product adduct in the gas-phase ligand-exchange reaction of Nb(CH3O)5 with AlCl3 to give Nb(CH3O)4Cl and Al(CH3O)Cl2, spin-zero state; PBE0-D3(BJ)//ωB97X-D3(BJ) (remark: not checked against measurements); ΔH(298 K) relative to separated reactants: -243.2 kJ/mol
CoSi (No. 198), self-supporting film (orientation (100), thickness 1.75 nm), 32 at. layers, each face Co/Si-term. and cut 0.87 Å above next Co/Si layer, ordered O(ads) on top face, 5.2 at./nm², T = 300 K, I ∥ higher-conductance in-plane <100>, atomic-sphere-projected; r²SCAN (remark: magnetic here, unlike the bulk, perhaps spuriously); relative contribution of adsorbed oxygen to the ballistic conductance: 0.9 %; layer-resolved ballistic conductance fraction (layer 1 from the top, Co plane): 2.9 %; layer-resolved ballistic conductance fraction (layer 2 from the top, Si plane): 0.2 %; layer-resolved ballistic conductance fraction (layer 3 from the top, Si plane): 0.6 %; layer-resolved ballistic conductance fraction (layer 4 from the top, Co plane): 4.6 %; layer-resolved ballistic conductance fraction (layer 5 from the top, Co plane): 3.6 %
the reactant complex of the gas-phase ligand exchange ReCl5 + AlI3 → ReCl4I + AlClI2, triplet; PW6B95-D3(BJ)//ωB97X-D3(BJ) (remark: not checked against measurements; strong spin-orbit coupling is left out); ΔH(298 K) relative to separated reactants: -65.3 kJ/mol
crystalline InGaZnO4 (R3m) at a substitutional Sn doping level of 3.1×10²¹/cm³ (Zn-site fraction 25%), layered Ga/Zn ordering, periodically repeated neutral impurities of Cs symmetry, r2SCAN lattice of the pure host crystal, spin-orbit coupling not included; r²SCAN (remark: not checked against measurements; the host is distorted throughout the cell; another form is close in energy, and other methods may prefer it; the conduction band edge is ill-defined); conduction band edge shift ΔEc on doping (lowest split level): -0.822 eV; spectral weight of the lowest level of the split conduction band edge: 73 %; energy shift on doping of the second-lowest component of the split conduction band minimum: 1.546 eV; unfolded spectral weight of the second-lowest component of the split conduction band minimum: 24 %
gas-phase formation of BBr(NH2)2 and HBr from BBr2NH2 and NH3 by protonolysis; CCSD(T)//ωB97X-D3(BJ); reaction enthalpy ΔHr (298 K): -23.8 kJ/mol
crystalline SiGe (F-43m) containing 6.25 Se_Si impurities per hundred Si sites (1.5×10²¹ cm⁻³), non-SOC calculation, atomically ordered alloy, regular array of charge-neutral dopants, local symmetry -43m, undoped lattice constants from r2SCAN; r²SCAN (remark: not checked against measurements; its carriers are neither clearly free nor bound; the conduction band edge is ill-defined); conduction band edge shift ΔEc on doping (lowest split level): -0.343 eV; spectral weight of the lowest level of the split conduction band edge: 57 %; energy shift on doping of the second-lowest component of the split conduction band minimum: 0.188 eV; unfolded spectral weight of the second-lowest component of the split conduction band minimum: 38 %
non-crystalline In-Zn oxide of metal composition In:Zn = 1:2, Zn atom (bonded to 5 O at 1.91 to 2.40 Å), defect-free, melt-quenched sample 3; r²SCAN (remark: such values missed their lab check; a learned potential made the glass); ⁶⁷Zn NQCC (C_Q): -19.1 MHz; EFG asymmetry parameter η: 0.39
α-cristobalite SiO2(101) with 4.9 single silanols per nm², etch step (*NH)(*O)2SiF + HF(g) + NH3(g) → (*O)2SiF2···*NH2 + NH3(g) (HF adding across the Si-N back bond, with NH3 as the proton's relay; NH in place of one of the site's O neighbours), 1.63 nm² cell; rev-vdW-DF2//r2SCAN+rVV10 (remark: r2SCAN+rVV10 missed its lab check on barriers; a higher saddle may lie on the way; the saddle covers only a later part of the step; the saddle covers only part of the step); backward barrier from an intermediate: 0.15 eV
Ca-Ti co-doped wurtzite Al0.67Sc0.33N with 2.08% Ca and 2.08% Ti on the cation sites, zero stress, single Al30Sc16TiCaN48 SQS, lowest-energy unconstrained switching path found, 48 f.u. reversed; r²SCAN (remark: not checked against measurements); ΔEsw (switching barrier): 76.2 meV per formula unit
Ta(CH3)3Cl2* → Ta(CH2)(CH3)2Cl2* + H* on Ta-precovered, Al-terminated Al3Ta(110) (17.9 Ta/nm²), 1.4 nm² surface supercell; RPBE//rev-vdW-DF2 (remark: it binds differently on the clean surface); ΔETS relative to the clean surface (gas-phase reference for both): -4.76 eV
wurtzite AlN (No. 186), (Ge_Al + O_N) complex, charge -1, spin 1/2, about C1 symmetry, nucleus: Al with 4 N at 1.88 to 1.90 Å, 5.15 Å from the atom with the most spin; HSE06 (remark: this charge is never the stable one; the isotropic part lacks core polarization); ²⁷Al Fermi contact coupling A_iso: 15.8 MHz; axial part b of the aluminum-27 hyperfine interaction (A∥ = A_iso + 2b): 0.96 MHz
diamond cubic Si (Fd-3m), Pt on Si's site next to interstitial Na, in its lowest form at each charge; HSE06 (remark: the spin is unsure); acceptor ionization energy (0/-): 0.89 eV; shift per unit pressure of the (0/-1) defect level measured from the valence band edge, ET − EV: -3 meV/GPa; pressure derivative of the (0/-1) level depth below the conduction-band minimum: -14 meV/GPa